According to r²SCAN, Ga4Rh5Ni [P4/mmm] has a net magnetization of 0.17 μB per atom.